Calculated properties

We ran DD-RSH-CAM on AgMn$_{2}$InTe$_{4}$ (#121) (+1.5% biaxial strain in (001), no Poisson relaxation) and found that its total magnetic moment per atom is 0.00 μB per atom.
When Mg$_{4}$Mn$_{4}$Si$_{3}$Ge (#107) is calculated with rev-vdW-DF2 (remark: not the ground state), the total magnetic moment per atom is 0.61 μB per atom.
We ran LDA on CoNi$_{5}$ (#65) (in the unit cell of CoCu$_{5}$) and found that its total magnetic moment per atom is 0.80 μB per atom.
When WRu$_{2}$Ni (#139) (in the unit cell of WCo$_{2}$Ni) is calculated with r²SCAN, the total magnetic moment per atom is 0.00 μB per atom.